Simulation summary

With r2SCAN + harmonic transition-state theory, we obtain for a regular Si-O bond near the interface of Si4O5N2 on Si(001) (0.7 Å into the Si from interface 1, total charge 0, reaction: Si-O + HF → Si-F + H-O) (remark: one path at one site in one model; only H's modes are counted, with one too many at the saddle; no tunnelling; not checked against measurements) a forward kinetic isotope effect, k_H/k_D, at 125 °C of 2.0, a forward kinetic isotope effect, k_H/k_D, at 400 °C of 1.4, a KIE (k_H/k_D) of the reverse reaction at 125 °C of 2.5 and a KIE (k_H/k_D) of the reverse reaction at 400 °C of 1.6.
With r2SCAN + harmonic transition-state theory, we obtain for a regular In-O bond near the interface of amorphous Al2O3 on amorphous In3GaZn2O8 (1.7 Å into the amorphous In3GaZn2O8 from interface 1, total charge 0, reaction: among the atoms of In-O + HF, a step that breaks In-O, Zn-O, O-Al and O-H and forms Ga-F, In-O, In-O and O-H) (remark: one path at one site in one model; a more direct path may be much lower; only H's modes are counted; no tunnelling; not checked against measurements) a forward kinetic isotope effect, k_H/k_D, at 125 °C of 1.6, a forward kinetic isotope effect, k_H/k_D, at 400 °C of 1.4, a KIE (k_H/k_D) of the reverse reaction at 125 °C of 2.0 and a KIE (k_H/k_D) of the reverse reaction at 400 °C of 1.6.
With r2SCAN + harmonic transition-state theory, we obtain for a dangling bond on an O atom bonded to one Si, near the interface between SiO2 and Si(001), model 2 (3.4 Å into the amorphous SiO2 from interface 2, total charge 0, reaction: O-H + H′2 → O-H′ + HH′) (remark: one path at one site in one model; only H's modes are counted; no tunnelling; the same calculation in HSE06 missed its lab check) a forward kinetic isotope effect, k_H/k_D, at 125 °C of 3.2, a forward kinetic isotope effect, k_H/k_D, at 400 °C of 2.5, a KIE (k_H/k_D) of the reverse reaction at 125 °C of 3.1 and a KIE (k_H/k_D) of the reverse reaction at 400 °C of 2.5.
With r2SCAN + harmonic transition-state theory, we obtain for an As dangling bond (backed by two Ga) near the interface of Al2O3 on As-terminated GaAs(001) (0.7 Å into the GaAs from interface 1, the upper As-terminated (001) face of GaAs against Al2O3, total charge 0, reaction: As• + H2 → As-H + H) (remark: one path at one site in one model; a route with other bond changes is lower; the released atom ends up bonded, not free; only H's modes are counted; no tunnelling; not checked against measurements) a forward kinetic isotope effect, k_H/k_D, at 125 °C of 3.8 and a forward kinetic isotope effect, k_H/k_D, at 400 °C of 2.6.
With r2SCAN + harmonic transition-state theory, we obtain for threefold-coordinated Si atom bonded to two Si and one O, close to the Al2O3/Si(001) interface (0.6 Å into the Si from interface 1, the upper (001) face of Si against Al2O3, total charge 0, reaction: Si-H + HF → Si-F + H2) (remark: one path at one site in one model; only H's modes are counted; no tunnelling; not checked against measurements) a forward kinetic isotope effect, k_H/k_D, at 125 °C of 2.3, a forward kinetic isotope effect, k_H/k_D, at 400 °C of 1.8, a KIE (k_H/k_D) of the reverse reaction at 125 °C of 1.8 and a KIE (k_H/k_D) of the reverse reaction at 400 °C of 1.8.
Calculations on a Ge dangling bond (backed by two Si and one Ge) near the interface of SiO2 on relaxed Si0.75Ge0.25(001) (0.9 Å into the Si0.75Ge0.25 from interface 1, total charge 0, reaction: Ge• + H2 → Ge-H + H) with r2SCAN + harmonic transition-state theory (remark: one path at one site in one model; the released atom ends up bonded, not free; an end point may not be fully relaxed; only H's modes are counted; no tunnelling; the same calculation in HSE06 missed its lab check) yield a forward kinetic isotope effect, k_H/k_D, at 125 °C of 4.0, a forward kinetic isotope effect, k_H/k_D, at 400 °C of 2.7, a KIE (k_H/k_D) of the reverse reaction at 125 °C of 2.4 and a KIE (k_H/k_D) of the reverse reaction at 400 °C of 1.8.
Calculations on missing O atom near the interface of amorphous HfO2 with amorphous InGaZn4O7 (5.4 Å into the amorphous HfO2 from interface 1, total charge +1, reaction: H in the O vacancy → the vacancy + H on a nearby anion) with r2SCAN + harmonic transition-state theory (remark: one path at one site in one model; only H's modes are counted; no tunnelling; not checked against measurements) yield a forward kinetic isotope effect, k_H/k_D, at 125 °C of 1.8, a forward kinetic isotope effect, k_H/k_D, at 400 °C of 1.6, a KIE (k_H/k_D) of the reverse reaction at 125 °C of 5.1 and a KIE (k_H/k_D) of the reverse reaction at 400 °C of 2.7.
Calculations on an N dangling bond (backed by two Si) near the interface of Si3N4 on the polar faces of GaN (5.2 Å into the amorphous Si3N4 from interface 1, the Ga face, (0001), of GaN against Si3N4, total charge 0, reaction: N• + H2 → N-H + H) with r2SCAN + harmonic transition-state theory (remark: one path at one site in one model; only H's modes are counted; no tunnelling; not checked against measurements) yield a forward kinetic isotope effect, k_H/k_D, at 125 °C of 3.6, a forward kinetic isotope effect, k_H/k_D, at 400 °C of 2.5, a KIE (k_H/k_D) of the reverse reaction at 125 °C of 2.5 and a KIE (k_H/k_D) of the reverse reaction at 400 °C of 1.9.
Calculations on a near-interface Si dangling bond with three O neighbours in SiO2 on the polar 4H-SiC surfaces (4.6 Å into the amorphous SiO2 from interface 1, the Si face, (0001), of 4H-SiC against SiO2, total charge 0, reaction: Si• + H2 → Si-H + H) with r2SCAN + harmonic transition-state theory (remark: one path at one site in one model; only H's modes are counted; no tunnelling; the same calculation in HSE06 missed its lab check) yield a forward kinetic isotope effect, k_H/k_D, at 125 °C of 4.9, a forward kinetic isotope effect, k_H/k_D, at 400 °C of 3.0, a KIE (k_H/k_D) of the reverse reaction at 125 °C of 2.2 and a KIE (k_H/k_D) of the reverse reaction at 400 °C of 1.8.
With r2SCAN + harmonic transition-state theory, we obtain for near-interface regular Ga–O bond, a-HfO2 on a-InGa3Zn2O8 (1.6 Å into the amorphous InGa3Zn2O8 from interface 2, total charge 0, reaction: Ga-O + H2O → Ga-OH + H-O) (remark: one path at one site in one model; only H's modes are counted, with one too many at the saddle; no tunnelling; not checked against measurements) a forward kinetic isotope effect, k_H/k_D, at 125 °C of 0.9, a forward kinetic isotope effect, k_H/k_D, at 400 °C of 1.0, a KIE (k_H/k_D) of the reverse reaction at 125 °C of 0.6 and a KIE (k_H/k_D) of the reverse reaction at 400 °C of 0.8.
With r2SCAN + harmonic transition-state theory, we obtain for a Ga DB backed by three N atoms near the interface of SiO2 with the polar faces of Al0.25Ga0.75N (0.6 Å into the Al0.25Ga0.75N from interface 1, the metal face, (0001), of Al0.25Ga0.75N against SiO2, total charge 0, reaction: Ga• + H2 → Ga-H + H) (remark: one path at one site in one model; the H2 is bound to the site; the released atom ends up bonded, not free; only H's modes are counted; no tunnelling; not checked against measurements) a forward kinetic isotope effect, k_H/k_D, at 125 °C of 4.8, a forward kinetic isotope effect, k_H/k_D, at 400 °C of 2.7, a KIE (k_H/k_D) of the reverse reaction at 125 °C of 6.2 and a KIE (k_H/k_D) of the reverse reaction at 400 °C of 2.9.
With r2SCAN+rVV10 + harmonic transition-state theory, we obtain for an O vacancy near the interface of amorphous HfO2 on monolayer MoS2 (1.1 Å into the amorphous HfO2 from interface 1, total charge +1, reaction: H in the O vacancy → the vacancy + H on a nearby anion) (remark: one path at one site in one model; may include a change elsewhere in the stack; only H's modes are counted, with one too many at the saddle; no tunnelling; not checked against measurements) a forward kinetic isotope effect, k_H/k_D, at 125 °C of 1.2 and a forward kinetic isotope effect, k_H/k_D, at 400 °C of 1.1.
With r2SCAN + harmonic transition-state theory, we obtain for missing O atom near the interface of an Al2O3 film on GaN(0001) (2.7 Å into the amorphous Al2O3 from interface 1, the Ga face, (0001), of GaN against Al2O3, total charge 0, reaction: the O vacancy + H2 → 2 H on its cations) (remark: one path at one site in one model; the reactants have a lower arrangement; only H's modes are counted, with one too many at the saddle; no tunnelling; not checked against measurements) a forward kinetic isotope effect, k_H/k_D, at 125 °C of 1.7 and a forward kinetic isotope effect, k_H/k_D, at 400 °C of 1.4.
Calculations on an O vacancy near the interface of La-doped HfO2/SiO2 on Si(001) (4.8 Å into the amorphous HfO2 from interface 2, the first interface of SiO2 with HfO2, total charge +1, reaction: H in the O vacancy → the vacancy + H on a nearby anion) with r2SCAN + harmonic transition-state theory (remark: one path at one site in one model; only H's modes are counted; no tunnelling; not checked against measurements) yield a forward kinetic isotope effect, k_H/k_D, at 125 °C of 2.0 and a forward kinetic isotope effect, k_H/k_D, at 400 °C of 1.6.
With r2SCAN + harmonic transition-state theory, we obtain for missing O atom near the interface of amorphous Al2O3 with amorphous InGaZnO4 (6.6 Å into the amorphous InGaZnO4 from interface 2, total charge +2, reaction: H in the O vacancy + H on a nearby anion → the vacancy + H2) (remark: one path at one site in one model; the reactants have a lower arrangement; only H's modes are counted; no tunnelling; not checked against measurements) a forward kinetic isotope effect, k_H/k_D, at 125 °C of 3.7 and a forward kinetic isotope effect, k_H/k_D, at 400 °C of 2.2.
With r2SCAN + harmonic transition-state theory, we obtain for missing O atom near the interface of amorphous HfO2 with amorphous In3GaZn2O8 (2.0 Å into the amorphous HfO2 from interface 1, total charge +2, reaction: H in the O vacancy + H on a nearby anion → the vacancy + H2) (remark: one path at one site in one model; only H's modes are counted; no tunnelling; not checked against measurements) a forward kinetic isotope effect, k_H/k_D, at 125 °C of 1.5, a forward kinetic isotope effect, k_H/k_D, at 400 °C of 1.3, a KIE (k_H/k_D) of the reverse reaction at 125 °C of 1.4 and a KIE (k_H/k_D) of the reverse reaction at 400 °C of 1.3.
With r2SCAN + harmonic transition-state theory, we obtain for missing O atom near the interface of amorphous Al2O3 with amorphous SiO2 (2.6 Å into the amorphous Al2O3 from interface 1, total charge +1, reaction: H in the O vacancy → the vacancy + H on a nearby anion) (remark: one path at one site in one model; only H's modes are counted; no tunnelling; not checked against measurements) a forward kinetic isotope effect, k_H/k_D, at 125 °C of 1.7 and a forward kinetic isotope effect, k_H/k_D, at 400 °C of 1.6.
Calculations on missing O atom near the interface of amorphous SiO2 with amorphous InGaZnO4 (0.3 Å into the amorphous SiO2 from interface 1, total charge 0, reaction: the O vacancy + H2 → 2 H on its cations) with r2SCAN + harmonic transition-state theory (remark: one path at one site in one model; may include a change elsewhere in the stack; only H's modes are counted; no tunnelling; not checked against measurements) yield a forward kinetic isotope effect, k_H/k_D, at 125 °C of 2.6, a forward kinetic isotope effect, k_H/k_D, at 400 °C of 2.2, a KIE (k_H/k_D) of the reverse reaction at 125 °C of 2.0 and a KIE (k_H/k_D) of the reverse reaction at 400 °C of 1.7.
Calculations on an N dangling bond (backed by two Ga and one Al) near the interface of Si3N4 on the polar faces of Al0.25Ga0.75N (1.0 Å into the Al0.25Ga0.75N from interface 2, the N face, (000-1), of Al0.25Ga0.75N against Si3N4, total charge 0, reaction: N-H + H′2 → N-H′ + HH′) with r2SCAN + harmonic transition-state theory (remark: one path at one site in one model; an end point may not be fully relaxed; more than one step, with one saddle converged; only H's modes are counted; no tunnelling; not checked against measurements) yield a forward kinetic isotope effect, k_H/k_D, at 125 °C of 1.9 and a forward kinetic isotope effect, k_H/k_D, at 400 °C of 1.9.
Calculations on a regular Al-O bond near the interface of orthorhombic Hf0.5Zr0.5O2(100) on amorphous Al2O3 (1.1 Å into the amorphous Al2O3 from interface 1, total charge 0, reaction: Al-O + H2 → Al-H + H-O) with r2SCAN + harmonic transition-state theory (remark: one path at one site in one model; an end point may not be fully relaxed; only H's modes are counted; no tunnelling; not checked against measurements) yield a forward kinetic isotope effect, k_H/k_D, at 125 °C of 1.3, a forward kinetic isotope effect, k_H/k_D, at 400 °C of 1.5, a KIE (k_H/k_D) of the reverse reaction at 125 °C of 1.3 and a KIE (k_H/k_D) of the reverse reaction at 400 °C of 1.3.
Calculations on missing O atom near the interface of amorphous HfO2 with amorphous In2O3 (6.5 Å into the amorphous In2O3 from interface 2, total charge 0, reaction: the O vacancy + H2 → 2 H on its cations) with r2SCAN + harmonic transition-state theory (remark: one path at one site in one model; only H's modes are counted; no tunnelling; not checked against measurements) yield a forward kinetic isotope effect, k_H/k_D, at 125 °C of 4.2, a forward kinetic isotope effect, k_H/k_D, at 400 °C of 2.7, a KIE (k_H/k_D) of the reverse reaction at 125 °C of 2.5 and a KIE (k_H/k_D) of the reverse reaction at 400 °C of 1.8.
With r2SCAN + harmonic transition-state theory, we obtain for a threefold-coordinated Si atom with one dangling bond and three Si neighbours, near the interface between HfO2 and Si(001) (0.7 Å into the Si from interface 2, the lower (001) face of Si against HfO2, total charge 0, reaction: Si• + NH3 → Si-NH2 + H) (remark: one path at one site in one model; the released atom ends up bonded, not free; more than one step, with one saddle converged; only H's modes are counted; no tunnelling; not checked against measurements) a forward kinetic isotope effect, k_H/k_D, at 125 °C of 6.3, a forward kinetic isotope effect, k_H/k_D, at 400 °C of 2.9, a KIE (k_H/k_D) of the reverse reaction at 125 °C of 1.7 and a KIE (k_H/k_D) of the reverse reaction at 400 °C of 1.5.
With r2SCAN + harmonic transition-state theory, we obtain for near-interface regular In–O bond, a-Al2O3 on a-InGaZn4O7 (2.0 Å into the amorphous InGaZn4O7 from interface 2, total charge 0, reaction: In-O + H2 → In-H + H-O) (remark: one path at one site in one model; only H's modes are counted; no tunnelling; not checked against measurements) a forward kinetic isotope effect, k_H/k_D, at 125 °C of 1.9, a forward kinetic isotope effect, k_H/k_D, at 400 °C of 1.8, a KIE (k_H/k_D) of the reverse reaction at 125 °C of 2.6 and a KIE (k_H/k_D) of the reverse reaction at 400 °C of 1.9.